{"compound": "PSbSiZn", "space_group": "No. 24", "method": "GGA-PBEsol", "bulk modulus [GPa]": 70}
{"compound": "AuLaPd2", "space_group": "No. 123", "method": "PET-OMAD-S (machine-learned potential)", "bulk modulus [GPa]": 108}